{"formula": "scandium molybdenum oxide (Sc3MoO7)", "sg": "C2221, orthorhombic", "xc": "r2SCAN+U", "theoretical band gap [eV]": 1.07}
{"formula": "Re4Te3S5", "sg": "R3m", "xc": "HSE06", "theoretical band gap [eV]": 0.56}
{"formula": "potassium sodium mercury telluride (KNaHgTe)", "sg": "F-43m, cubic", "xc": "r2SCAN+rVV10", "shear modulus [GPa]": 10, "Young's modulus [GPa]": 26}
{"formula": "neodymium cobalt silicide (NdCo9Si4)", "sg": "I4/mcm, tetragonal", "case": "(001)-oriented surface", "xc": "r2SCAN", "surface energy [J/m2]": 2.30}
{"formula": "sodium titanium oxide (Na3Ti6O14)", "sg": "Pm, monoclinic", "xc": "r2SCAN", "volume [Å³/atom]": 12.7}
{"formula": "As3BiO6", "sg": "P4332, cubic", "xc": "r2SCAN+rVV10", "net magnetic moment [μB/atom]": 0.00}
{"formula": "Cs12F10SiTe3", "sg": "Im-3m, cubic", "xc": "DD-RSH-CAM", "theoretical band gap by DD-RSH-CAM [eV]": 4.51}
{"formula": "LaPrF6", "sg": "P321", "xc": "r2SCAN", "shear modulus [GPa]": 47, "Young's modulus [GPa]": 125}
{"formula": "barium manganese oxide (Ba2MnO3)", "sg": "Pnma, orthorhombic", "case": "(210)-oriented surface", "xc": "r2SCAN", "remark": "on (210), next to Mn", "barrier to splitting gaseous H2 in r2SCAN [eV]": 0.56, "barrier to splitting adsorbed H2 in r2SCAN [eV]": 0.68, "transition-state energy for splitting H2 in r2SCAN [eV]": 0.56}
{"formula": "iron gallium germanide (Fe6GaGe)", "sg": "Fm-3m, cubic", "xc": "r2SCAN", "bulk modulus [GPa]": 155}
{"formula": "Al6As4Se4Zn", "sg": "F-43m, cubic", "xc": "G0W0@r2SCAN (with r2SCAN's spin-orbit coupling added)", "theoretical least direct gap by G0W0 with spin-orbit coupling [eV]": 2.47, "theoretical excess of the least direct gap over the band gap by G0W0 with spin-orbit coupling [eV]": 0.00}
{"formula": "Cu2NiO4", "sg": "C2/m", "xc": "r2SCAN", "shear modulus [GPa]": 45, "Young's modulus [GPa]": 119}
{"formula": "BFe2Mn2Sb2", "sg": "I4/m, tetragonal", "xc": "r2SCAN", "shear modulus [GPa]": 51, "Young's modulus [GPa]": 128}
{"formula": "barium niobium vanadium oxide (Ba3Nb2VO9)", "sg": "P63mc, hexagonal", "xc": "r2SCAN", "largest atomic moment [μB]": 1.76, "magnetisation [T]": 0.00, "lead of parallel spins over the best other order [meV per magnetic atom]": -58}
{"formula": "Li14Pt5B10C10", "sg": "R-3m", "xc": "r2SCAN+D4", "net magnetic moment [μB/atom]": 0.00}
{"formula": "Bi19LiMg19Na18RhSr2", "sg": "P1, triclinic", "xc": "r2SCAN+rVV10", "remark": "the magnetic order is undecided", "net magnetic moment [μB/atom]": 0.02}
{"formula": "CuTi4Se8", "sg": "P-3m1", "xc": "r2SCAN+rVV10", "volume [Å³/atom]": 20.5}
{"formula": "inverse spinel CuGa2O4", "sg": "Imma, orthorhombic", "case": "(100)-oriented surface", "xc": "r2SCAN+U+rVV10", "surface energy [J/m2]": 1.44}
{"formula": "NbZnGaAl", "sg": "I-4m2", "case": "(114) surface", "xc": "r2SCAN", "surface energy [J/m2]": 1.84}
{"formula": "α-Cs2MoO4", "xc": "HSE06", "theoretical least direct gap [eV]": 6.19, "theoretical band gap with spin-orbit coupling [eV]": 6.17}
{"formula": "CuSe2O7", "sg": "C2/c", "xc": "r2SCAN+U+rVV10", "formation energy [eV/atom]": -0.66}
{"formula": "ordered Hg0.5Cd0.5Te0.5Se0.5", "sg": "R3m, rhombohedral", "xc": "HSE06+D3", "net magnetic moment [μB/atom]": 0.00}
{"formula": "copper indium sulfide (Cu2InS3)", "sg": "Cc, monoclinic", "xc": "r2SCAN", "shear modulus [GPa]": 24, "Young's modulus [GPa]": 64}
{"formula": "Sc2Ni7 intermetallic", "sg": "R-3m, rhombohedral", "xc": "r2SCAN", "mean energy of a set of vacancies [eV]": 1.44}